compound  space group  method  E_form [eV/atom]
Ca₂NiPd₃Ge₄  P4̄m2  r²SCAN  -0.63
Cs3KZn2Cl8  P-3m1  r2SCAN+rVV10  -1.99
Bi₂CuFeO₆  R3  r2SCAN+U  -1.27
La2Pd3Ge2  C2/m  r²SCAN  -0.87
Cs4KCuO2S  P4/mmm  r2SCAN+rVV10  -1.19
Ca4Ag5Zn2  P2/m  r²SCAN  -0.25
SrMgZnIn₂  I4mm  r²SCAN  -0.32
K₄Cm₂(CO₃)₃F₄  C2  r²SCAN  -2.61
CsHfCl14  P1  r2SCAN+rVV10  -1.06
TlAcSnCl6  P42nm  r2SCAN+rVV10  -1.86
BaSrAuSb  F-43m  r2SCAN+rVV10  -1.07
YNi₄Zn₂  I4/mmm  r²SCAN  -0.26
C10H18Cl4CuN4  P-1  r2SCAN+rVV10  -0.29
Rb₃TlF₇  Cm  r²SCAN  -2.35
Ba3GeI2  Fddd  r2SCAN+rVV10  -1.44
SrNiIrCu  R3m  r²SCAN  -0.15
beta-CdC₂O₄  -  r²SCAN  -1.28
WNiRh₂  Pmmn  r²SCAN  -0.23
CaAu₂Al₂  I4/mmm  r²SCAN  -0.69
TlNpSnCl6  P-31c  r2SCAN+U  -1.68
Ba₃Sr₄(BO₃)₃F₅  P6₃mc  r²SCAN  -3.43
Mn(VO)₂(PO₄)₂·4H₂O  I4/m  r2SCAN+U  -1.88
Ba₂Ti₆O₁₁N₂  Cm  r²SCAN  -3.09
CaLa₃Mn₄O₁₂  Pm  r2SCAN+U  -2.91
KPtPS₄  I4/mcm  r2SCAN+rVV10  -0.71
(NH₄)₂PO₃F·H₂O  P2₁/c  r2SCAN+rVV10  -1.17
MnPdSi  P6̄2m  r²SCAN  -0.53
RbBeInF₆  P2₁/m  r²SCAN  -3.14
CdTeF6  R-3  r²SCAN  -2.22
V₂Zn  P2₁/m  r²SCAN  -0.04
Na₄Tb₃YSe₈  R3̄m  r2SCAN+rVV10  -2.00
CaCu₂P₄  Fddd  r²SCAN  -0.49